Simulation summary

Compound & Functional & Formation enthalpy [eV atom⁻¹] \\
\hline
thortveitite-type scandium pyrosilicate & DFT-PBE & -3.17 \\